{"compound": "CoTi2Cu2", "space_group": "P-3m1, #164", "method": "r2SCAN meta-GGA", "density of states within about 0.2 eV of the Fermi level [states/eV per atom]": 0.904, "spin polarisation near the Fermi level [%]": -2.56, "largest spin moment on one atom [μB]": 1.395}
{"compound": "W3Mo4", "space_group": "Fmm2", "method": "r2SCAN meta-GGA", "longest distance from W to its first shell of neighbours [Å]": 2.744}